Calculated properties

When sigma-5 (210)[001] symmetric tilt grain boundary in fcc Ir with Co impurity (most stable site, solute coverage of 1 atom per 0.83 nm²) is calculated with DFT-r2SCAN, the distance between the cobalt solute and its closest iridium neighbor is 2.37 Å, the Bader partial charge of the Co impurity atom is 0.57 e, the Hirshfeld magnetic moment of the Co solute is 1.99 μ_B and the Voronoi cell volume of the Co solute is 14.5 Å³.